First-principles data

* PbO in I4/m, Li(Pb), 1-in-12 replacement: rVV10 substitutional energy -0.5 eV
* TiWCo3Al3 in P-4m2, Cr(W), 1-in-4 replacement: r²SCAN substitutional energy -0.3 eV